DFT results

1. Ir₂RuNb (P4/mmm): DFT (PBEsol) average DOS within approximately ±0.4 eV of the Fermi level 0.680 states/eV per atom
2. AlCuPt₂ (P4/mmm): HSE12s average DOS within approximately ±0.4 eV of the Fermi level 0.185 states/eV per atom
3. AlIn₅As₆ (P1̄), neutral In_Al, 48 atoms/cell: r2SCAN meta-GGA average DOS within approximately ±0.4 eV of the Fermi level 0.469 states/eV per atom
4. HfNiCuIn (F-43m): DFT (PBEsol) average DOS within approximately ±0.4 eV of the Fermi level 0.430 states/eV per atom
5. Ni₅Rh₂Ir (I4/mmm): r2SCAN meta-GGA average DOS within approximately ±0.4 eV of the Fermi level 1.218 states/eV per atom, spin polarization near EF -39.19 %, largest atomic spin magnetic moment 0.948 Bohr magnetons
6. IrCo₂MoTi₂Si₃ (Pm): r2SCAN meta-GGA average DOS within approximately ±0.4 eV of the Fermi level 0.684 states/eV per atom, energy of mixing ΔE_mix (reference states: Ti₂MoCo₃Si₃ and Ti₂MoIr₃Si₃, both in space group Amm2) -0.539 meV per atom
7. Mo₃TiS₆Se₂ (Pmm2), neutral V_Se, 48 atoms/cell: HSE06+D3(BJ) average DOS within approximately ±0.4 eV of the Fermi level 0.217 states/eV per atom
8. Ag2ZnIn (I4/mmm), Au substituting for Ag, 1 in 16: r2SCAN meta-GGA average DOS within approximately ±0.4 eV of the Fermi level 0.277 states/eV per atom